{"compound": "melt-quenched amorphous C33H27N13Si27 (mass density 2.168 g cm⁻³)", "method": "r2SCAN+rVV10", "remark": "a learned potential made the glass", "Young's modulus of elasticity [GPa]": 126, "mean coordination number ⟨r⟩": 3.58, "mean bond length ⟨d⟩ [Å]": 1.803, "energy of formation ΔE_f [eV per atom]": -0.0858, "scalar pressure [GPa]": -0.89}
{"compound": "melt-quenched amorphous Ge6Sb6Se88 (at.%)", "method": "r2SCAN meta-GGA", "remark": "a learned potential made the glass", "static relative permittivity": 11.0}
{"compound": "melt-quenched amorphous ZnO–In2O3–SiO2 (74.3 mol% ZnO, 9.3 mol% In2O3, 16.4 mol% SiO2)", "method": "r2SCAN meta-GGA", "remark": "a learned potential made the glass", "static relative permittivity": 11.9}
{"compound": "melt-quenched amorphous Si9As31Sb17Te43 (at.%)", "method": "HSE06 hybrid DFT", "remark": "a learned potential made the glass", "computed E_g excluding tail states [eV]": 1.45}
{"compound": "melt-quenched amorphous SiO2–Al2O3 (91.3 mol% SiO2, 8.7 mol% Al2O3)", "method": "r2SCAN+rVV10", "remark": "a learned potential made the glass", "mass density ρ_m [g cm⁻³]": 2.311, "Young's modulus of elasticity [GPa]": 69.1, "avg. CN of cations": 4.00, "mean bond length ⟨d⟩ [Å]": 1.639, "energy of formation ΔE_f [eV per atom]": -2.97}
{"compound": "melt-quenched amorphous Si0.57Mg0.43O0.8N0.51", "method": "r2SCAN+rVV10", "remark": "a learned potential made the glass", "mass density ρ_m [g cm⁻³]": 2.883, "Young's modulus of elasticity [GPa]": 145, "avg. CN of cations": 4.36, "mean bond length ⟨d⟩ [Å]": 1.875, "energy of formation ΔE_f [eV per atom]": -2.22}
{"compound": "amorphous Ge24As10Sb8Te58", "method": "r2SCAN with HSE06's shift", "remark": "a learned potential made the glass; this method failed a lab check: Tauc gap, between like materials", "computed optical gap E_opt from Tauc extrapolation [eV]": 0.520}
{"compound": "melt-quenched amorphous ZrO2–La2O3–Y2O3–Al2O3 (78 mol% ZrO2, 11 mol% La2O3, 6.7 mol% Y2O3, 4.3 mol% Al2O3)", "method": "r2SCAN+rVV10", "remark": "a learned potential made the glass", "mass density ρ_m [g cm⁻³]": 5.486, "Young's modulus of elasticity [GPa]": 123, "avg. CN of cations": 6.46, "mean bond length ⟨d⟩ [Å]": 2.212, "energy of formation ΔE_f [eV per atom]": -3.68}
{"compound": "melt-quenched amorphous Ge18Si9Te59.9Se13.1 (at.%)", "method": "HSE06 hybrid DFT", "remark": "a learned potential made the glass", "computed E_g excluding tail states [eV]": 1.51}
{"compound": "amorphous Ti52B30Al18", "method": "r2SCAN meta-GGA", "remark": "a learned potential made the glass", "mass density ρ_m [g cm⁻³]": 4.096, "mean coordination number ⟨r⟩": 11.5, "mean bond length ⟨d⟩ [Å]": 2.641, "energy of formation ΔE_f [eV per atom]": -0.355}
{"compound": "melt-quenched amorphous Bi2O3–Nb2O5 (58 mol% Bi2O3, 42 mol% Nb2O5)", "method": "r2SCAN+rVV10", "remark": "a learned potential made the glass", "mass density ρ_m [g cm⁻³]": 6.890, "Young's modulus of elasticity [GPa]": 60.3, "avg. CN of cations": 5.69, "mean bond length ⟨d⟩ [Å]": 2.177, "energy of formation ΔE_f [eV per atom]": -2.12}
{"compound": "melt-quenched amorphous Al2O3–TiO2 (40.8 mol% Al2O3, 59.2 mol% TiO2)", "method": "r2SCAN+rVV10", "remark": "a learned potential made the glass", "mass density ρ_m [g cm⁻³]": 3.523, "Young's modulus of elasticity [GPa]": 137, "avg. CN of cations": 5.06, "mean bond length ⟨d⟩ [Å]": 1.873, "energy of formation ΔE_f [eV per atom]": -3.24}
{"compound": "melt-quenched amorphous Ge11Sb25Te37Se27 (at.%)", "method": "r2SCAN meta-GGA", "remark": "a learned potential made the glass", "static relative permittivity": 33.6}
{"compound": "melt-quenched amorphous Si20As45Te35 (at.%)", "method": "r2SCAN+rVV10", "remark": "a learned potential made the glass", "mass density ρ_m [g cm⁻³]": 4.627, "Young's modulus of elasticity [GPa]": 24.0, "mean coordination number ⟨r⟩": 2.87, "mean bond length ⟨d⟩ [Å]": 2.517, "energy of formation ΔE_f [eV per atom]": 0.0656}
{"compound": "melt-quenched amorphous HfO2–SiO2–ZrO2 (71 mol% HfO2, 24 mol% SiO2, 5 mol% ZrO2)", "method": "r2SCAN meta-GGA", "remark": "a learned potential made the glass", "static relative permittivity": 13.6}
{"compound": "melt-quenched amorphous In2O3–SiO2–SnO2–WO3 (29 mol% In2O3, 36.1 mol% SiO2, 19.4 mol% SnO2, 15.5 mol% WO3)", "method": "r2SCAN with HSE06's shift", "remark": "a learned potential made the glass", "computed optical gap E_opt from Tauc extrapolation [eV]": 3.70, "refractive index at a wavelength of 633 nm": 1.911}